rhombohedral YNi2Ge in R-3m, No. 166 was studied in BLYP, where its electronic DOS in a window of about ±0.2 eV centered on the Fermi energy equals 0.663 states/eV per atom and its avg. Fermi velocity vF equals 4.870 10⁵ m/s.

Within DFT (PBEsol), rhombohedral SrBi2ZrO6 in R3, No. 146 (under 4 GPa pressure) is found to have a static dielectric constant of 31.9.